Crystal	System	Theory	Remark	Result
bilayer of WSSe (Se-W-S from the bottom) on WSSe (S-W-Se from the bottom) with its upper layer shifted 1/6 of the cell's long diagonal from AbA AbA stacking	at -4% biaxial strain, sites lettered from the bottom, anions in capitals, AbA BcB is at 1/3	r²SCAN+rVV10	not checked against measurements	total energy referenced to the AbA BcB-stacked structure 32.66 meV per unit cell; interlayer spacing d (between the facing atomic planes) 3.650 Å; Δφ (electrostatic potential in vacuum, above minus below) -3.6 mV
a bilayer of H-MoSTe (S-Mo-Te from the bottom) in AbA CaC stacking	sites lettered from the bottom, anions in capitals	optB86b-vdW	not checked against measurements; rough, as the gap is nearly or fully closed; sensitive to the choice of valence shells	total energy referenced to the AbA BcB-stacked structure 17.86 meV per unit cell; interlayer spacing d (between the facing atomic planes) 3.274 Å
bilayer of H-MoSeTe (Se-Mo-Te from the bottom) with its upper layer shifted 5/12 of the cell's long diagonal from AbA AbA stacking	sites lettered from the bottom, anions in capitals, AbA BcB is at 1/3	r²SCAN+rVV10	not checked against measurements	total energy referenced to the AbA BcB-stacked structure 10.89 meV per unit cell; interlayer spacing d (between the facing atomic planes) 3.450 Å; Δφ (electrostatic potential in vacuum, above minus below) 1396.2 mV